- monoclinic GeBiSbTe4 [Pm]: MS1 (remark: doubtful: the gap is so narrow that the bands may be inverted) electron effective mass m* 0.16 m_e
- TiWO3 [C2/m], (100) surface, 10.4 Å film: r²SCAN electron work function 4.03 eV
- Pd8Cd7AuBi2 [C2]: MACE-MPA-0 (machine-learned potential) volume per atom 18.8 A^3/atom
- hexagonal La2CrAl3 [P63/mmc]: HSE06 theoretical band gap 0.00 eV
- (110) tetragonal MgIrZn surface [I4mm], 17.8-Å-thick slab: PET-OMAD-S (machine-learned potential) E_surf 1.54 J m⁻²
- trigonal Sr3Fe2SnO9 [P-3m1]: LDA (remark: doubtful: it includes the strain energy of another functional's geometry) E_form -2.40 eV per atom
- AsNbO4 [P-1], Sn substituting for As, 1 in 6: MS-PBEl total magnetic moment per cell 1 Bohr magnetons, largest atomic spin magnetic moment 0.361 Bohr magnetons
- TaWMo2 [Immm]: LDA D(E) averaged from about 0.2 eV below to about 0.2 eV above E_F 0.431 states/eV per atom, mean magnitude of the group velocity on the Fermi surface 7.596 10⁵ m/s
- Al4CN2O [I-42m], neutral C vacancy, 40-atom cell: mBEEF total magnetic moment per cell 2 Bohr magnetons, largest atomic spin magnetic moment 0.083 Bohr magnetons
- monoclinic Pt5Ag3 [Cm], neutral missing platinum atom (site 1 of 3), 32-atom supercell, Pt-rich conditions: MACE-MPA-0 (machine-learned potential) formation energy 1.15 eV
- rhombohedral HfZr3MoC5 [R3m], boron at the carbon position (site 3 of 5), 1 out of 15: r²SCAN D(E) averaged from about 0.4 eV below to about 0.4 eV above E_F 0.244 states/eV per atom
- trigonal Mg2HgZnTe4 [P3m1], neutral missing magnesium atom (site 2 of 2), 32-atom cell, chemical potentials of the pure elements: PBEsol formation energy 3.22 eV
- (110) tetragonal MgSc3Ru2 surface [P4/mmm], 9.1-Å-thick slab: LDA electron work function 4.07 eV
- monoclinic GaAl5P3As3 [Pm], neutral missing arsenic atom (site 1 of 3), 24-atom supercell: PBEsol+D3(BJ) (remark: doubtful) total magnetic moment per cell 0.000 Bohr magnetons, largest atomic spin magnetic moment 0.000 Bohr magnetons
- TaReSi [P31m], neutral Re-on-Si antisite (6-fold site), 27-atom cell: vdW-DF3-opt2 D(E) averaged from about 0.4 eV below to about 0.4 eV above E_F 0.545 states/eV per atom
- Sb6S2Se2Te5 [C2/m], sheet, 1 layer: GAM electron affinity χ 4.21 eV
- cubic Co4InO8 [F-43m]: PBEsol D(E) averaged from about 0.4 eV below to about 0.4 eV above E_F 0.863 states/eV per atom, spin polarization near E_F -30.26 %, largest atomic spin magnetic moment 0.200 Bohr magnetons
- rhombohedral BaPdGe2 [R-3m], neutral missing germanium atom, 52-atom cell, chemical potentials of the pure elements: MACE-MPA-0 (machine-learned potential) formation energy 1.14 eV
- Gd2O3 [Ia-3], In substituting for Gd (site 1 of 2), 1 in 16: PBEsol theoretical maximum bandgap in the neighbourhood of the Fermi energy 2.622 eV, theoretical electronic gap between occupied and empty levels 2.622 eV [expt.: undoped Gd2O3 (cubic, Ia-3): band gap 5.4 eV]
- tetragonal Sr2Ir2GaGe [P4mm], indium at the germanium position, 1 out of 4: r²SCAN substitutional energy 0.81 eV
- In2Ga2S3Se [Cm]: r²SCAN+D3(BJ) direction-averaged hole mass m_h (harmonic mean) 0.374 m_e
- orthorhombic Ag6SnSb [Pmm2]: PBEsol D(E) averaged from about 0.4 eV below to about 0.4 eV above E_F 0.256 states/eV per atom, formation energy referenced to the Pmmn phases of Ag3Sn and Ag3Sb -0.243 meV per atom
- (110) cubic NbMnRuIr surface [F-43m], 4.4-Å-thick slab: TM electron work function 4.52 eV
- tetragonal HfCrAl6 [P4/mmm], neutral missing chromium atom, 32-atom cell, chemical potentials of the pure elements: r²SCAN formation energy 1.60 eV
- RuGa [P4/mmm], under -1.5% of biaxial strain in the (001) plane: LDA D(E) averaged from about 0.4 eV below to about 0.4 eV above E_F 0.807 states/eV per atom
- rock-salt GaN [Fm-3m], molybdenum at the gallium position, 1 out of 27: r²SCAN total magnetic moment per cell 3 Bohr magnetons, largest atomic spin magnetic moment 1.916 Bohr magnetons
- Ti6Si2C [P-62m]: PBEsol volume per atom 13.8 A^3/atom
- (110) cubic TiRuRhZn surface [F-43m], 4.3-Å-thick slab: r²SCAN+SOC E_surf 2.19 J m⁻²
- (11-20) rhombohedral NaCd4P3 surface [R-3m], 8.6-Å-thick slab: sX-LDA electron affinity χ 4.27 eV
- Cu2InSeS2 [Cc]: PBEsol D(E) averaged from about 0.4 eV below to about 0.4 eV above E_F 0.456 states/eV per atom
- rhombohedral Zr3NbSe8 [R-3m], 2D sheet, 2 ML: TM D(E) averaged from about 0.2 eV below to about 0.2 eV above E_F 0.387 states/eV per atom
- monoclinic Ca2ZnNSb [P21/m]: HSE06 theoretical band gap 0.87 eV